compound & method & remark & result \\
\hline
elementary step SiICH2CHCH2* → SiCH2CHCH2* + I* at the Co/Si-terminated (110) surface of CoSi2 & harmonic transition-state theory on rev-vdW-DF2 & this method missed its lab check on barriers & log10 of the reverse rate coefficient in s⁻¹ per surface site at 300 °C, for unit coverages of the reacting species 6.2 \\
Al(CH$_{3}$CH(CH$_{2}$)CH$_{3}$)3* + ZrCl$_{4}$* → Al(CH$_{3}$CH(CH$_{2}$)CH$_{3}$)3Cl* + ZrCl$_{3}$* on Al-terminated D0_23 ZrAl$_{3}$(110) & harmonic transition-state theory on RPBE//rev-vdW-DF2 & a reactant or product has no intact minimum & log10 of the reverse rate coefficient in s⁻¹ per surface site at 300 °C, for unit coverages of the reacting species 2.7 \\
the reaction Pt(CH3)(CO)2* → Pt(CH3)(CO)* + CO* on Pt(111) & harmonic transition-state theory on rev-vdW-DF2 & this method missed its lab check on barriers & log10 of the reverse rate coefficient in s⁻¹ per surface site at 300 °C, for unit coverages of the reacting species 8.6 \\
the reaction CH3CH2CH3* → CH3CH2CH2* + H* on Al-terminated Ni2Al3(10-11) & harmonic transition-state theory on RPBE//rev-vdW-DF2 & - & log10 of the reverse rate coefficient in s⁻¹ per surface site at 300 °C, for unit coverages of the reacting species 0.1; log10 of the reactive sticking coefficient at 300 °C -13.6 \\